monoclinic Te4TiZr (P2/m)
functional: the Boltzmann equation for a metal (on r2SCAN's electron-phonon coupling, with PBEsol's spin-orbit correction)
electron transport relaxation time τtr at 300 K (Drude model, r2SCAN, incl. any SOC correction): 8.9 fs
electrical resistivity anisotropy ratio (max/min): 7.73
electrical resistivity due to phonon scattering at 300 K along the least resistive direction: 129.09 μΩ cm